Simulation summary

DFT-HSE06 gives near-interface oxygen vacancy in a-Al₂O₃/a-InGaZn₄O₇ (z = 6.4 Å into amorphous InGaZn₄O₇, with z = 0 at interface 1) (remark: one site in one model; a metastable level; the glass itself may hold the carrier; a lower structure may be missing; this method missed its lab check) a Fermi level above the amorphous InGaZn₄O₇ VBM at which charge states +2 and +1 have equal formation energy of 2.41 eV.
LAK on r2SCAN geometries gives an O atom (bonded to 2 Ga and 1 Zn; 2.80 Å from the defect) at an O vacancy (charge +2; the missing O was bonded to 1 Ga and 2 Zn; nearest metals Zn at 2.2 Å, Zn at 2.4 Å, Ga at 2.5 Å, Ga at 2.7 Å and Ga at 2.7 Å) in amorphous phase of InGaZnO₄ (270 K/ps quench) (remark: such values missed their lab check; a learned potential made the glass; includes a lasting rearrangement of the glass) a ¹⁷O quadrupole coupling C_Q (eQV_zz/h) of 5.17 MHz.
r2SCAN+SOC + Boltzmann transport predicts that FeB-type HfSi in Pnma (remark: the same calculation in r2SCAN missed its lab check) has a ρ_ph along the a axis at 295 K of 24.2 μΩ-cm, a b-axis phonon-limited resistivity at 295 K of 21.5 μΩ-cm, a c-axis phonon-limited resistivity at 295 K of 28.2 μΩ-cm and a directionally averaged electron-phonon resistivity at 295 K of 24.3 μΩ-cm.
DFT-HSE06 gives a Ga dangling bond (two As and one O neighbours) near the interface of Al₂O₃ on Ga-terminated GaAs(001) (0.8 Å into the GaAs from interface 1, the upper cation-terminated (001) face of GaAs against Al2O3, total charge 0, reaction: Ga-H + H′2 → Ga-H′ + HH′) (remark: one path at one site in one model; not checked against measurements) a final-state energy minus the summed energies of the separate neutral passivated site and gas-phase H₂ molecule of 0.71 eV.